[r2SCAN with HSE06 band edges] Si(110)/CuS interface (remark: this method failed its lab check): electron Schottky barrier = 0.53 eV, hole Schottky barrier = 0.59 eV
[r2SCAN with HSE06 band edges] BeTe(110)/Zr2Ga interface (remark: this method failed its lab check): electron Schottky barrier = 1.17 eV, hole Schottky barrier = 1.24 eV
[r2SCAN with HSE06 band edges] Ga2AsSb(001)/Lu interface (remark: this method failed a lab check: a barrier's change between two contacts on one III–V crystal; this method failed a lab check: a barrier's change between two nitrides or other such compounds on Si or Ge): electron Schottky barrier = -0.26 eV, hole Schottky barrier = 0.67 eV
[r2SCAN+rVV10 with HSE06 band edges] CoAl(110)/AlF3(11−20) (rhombohedral trifluoride structure) interface: electron Schottky barrier = 2.79 eV
[r2SCAN with HSE06 band edges] AlN(000-1)/ErBi interface (remark: this method failed its lab check; 4f levels left out): electron Schottky barrier = 2.89 eV, hole Schottky barrier = 2.72 eV
[r2SCAN+rVV10 with HSE06 band edges] TaP(101) [I4_1md] contact on TiO2(101) [I4_1/amd] (remark: this method failed a lab check: a barrier's change between two metals on one substrate): electron Schottky barrier = 0.23 eV, hole Schottky barrier = 3.37 eV
[r2SCAN+rVV10 with HSE06 band edges] Pb(001) on HfO2(−111) (baddeleyite structure): electron Schottky barrier = 1.58 eV
[r2SCAN with HSE06 band edges] O-terminated diamond(111)/Ni2B interface (remark: this method failed its lab check): electron Schottky barrier = 2.28 eV, hole Schottky barrier = 3.01 eV
[r2SCAN+rVV10 with HSE06 band edges] TaO2(100) [P4_2/mnm] contact on YOF(0001) [R-3m] (remark: this method failed a lab check: a barrier's change between two metals on one substrate): electron Schottky barrier = 1.96 eV, hole Schottky barrier = 4.70 eV
[r2SCAN+rVV10 with HSE06 band edges] SiTe2(0001) [P-3m1] contact on CoF2(100) [P4_2/mnm] (remark: this method failed a lab check: a barrier's change between two metals on one substrate): electron Schottky barrier = 1.98 eV, hole Schottky barrier = 2.98 eV
[r2SCAN with HSE06 band edges] RhTe on ZnO(000-1) (remark: this method failed its lab check): electron Schottky barrier = 1.14 eV, hole Schottky barrier = 1.36 eV
[r2SCAN with HSE06 band edges] 6H-SiC(0001)/LaIr5 interface (remark: this method failed its lab check): electron Schottky barrier = 1.49 eV, hole Schottky barrier = 1.42 eV
[r2SCAN+rVV10 with HSE06 band edges] ScAs(100) [Fm-3m] contact on ZrGeTe4(010) [Cmc2_1] (remark: this method failed a lab check: a barrier's change between two metals on one substrate): electron Schottky barrier = 0.14 eV, hole Schottky barrier = 0.49 eV
[r2SCAN+rVV10 with HSE06 band edges] Au(001) on ZnAl2O4(001) (spinel structure): electron Schottky barrier = 2.66 eV
[r2SCAN+rVV10 with HSE06 band edges] Pt5Se4(001) [P2_1/c] contact on CsAgO(101) [I4/m] (remark: this method failed a lab check: a barrier's change between two metals on one substrate): electron Schottky barrier = 1.79 eV, hole Schottky barrier = 0.94 eV
[r2SCAN+rVV10 with HSE06 band edges] RuB2(110) [Pmmn] contact on Pb2OClF(001) [Cmme] (remark: this method failed a lab check: a barrier's change between two metals on one substrate): electron Schottky barrier = 0.90 eV, hole Schottky barrier = 2.44 eV
[r2SCAN with HSE06 band edges] 4H-SiC(000-1)/VN interface (remark: this method failed its lab check): electron Schottky barrier = 2.42 eV, hole Schottky barrier = 0.71 eV
[r2SCAN+rVV10 with HSE06 band edges] Pm-3m LaMg(100) on P21/c HfO2(111) (remark: this method failed a lab check: a barrier's change between two metals on one substrate): electron Schottky barrier = 0.96 eV, hole Schottky barrier = 4.70 eV
[r2SCAN+rVV10 with HSE06 band edges] MoP2(010) [Cmc2_1] contact on ZnP2(001) [P4_32_12] (remark: this method failed a lab check: a barrier's change between two metals on one substrate): electron Schottky barrier = 1.40 eV, hole Schottky barrier = 0.73 eV
[r2SCAN with HSE06 band edges] 4H-SiC(0001)/Er interface (remark: this method failed its lab check; 4f levels left out): electron Schottky barrier = 0.96 eV, hole Schottky barrier = 2.18 eV [experiment: Er on SiC (6H): Schottky barrier for electrons = 1.2 eV (single crystal, (0001) face, 298 K, n-type, Si-face, XPS)]
[r2SCAN+rVV10 with HSE06 band edges] Cr(110) on YTaO4(010) (M′-fergusonite structure): electron Schottky barrier = 1.15 eV
[r2SCAN+rVV10 with HSE06 band edges] Ta(110) [Im-3m] contact on CaGa4O7(100) [C2/c] (remark: this method failed a lab check: a barrier's change between two metals on one substrate): electron Schottky barrier = 0.40 eV, hole Schottky barrier = 4.09 eV
[r2SCAN+rVV10 with HSE06 band edges] Sb(0001)/Li-terminated LiAlO2(101) (γ-LiAlO2 structure) interface: electron Schottky barrier = 3.73 eV
[r2SCAN+rVV10 with HSE06 band edges] TiAlN2(001) [P4/mmm] [rock salt (100)] contact on InF3(01-12) [R-3c] (remark: this method failed a lab check: a barrier's change between two metals on one substrate): electron Schottky barrier = -0.08 eV, hole Schottky barrier = 6.51 eV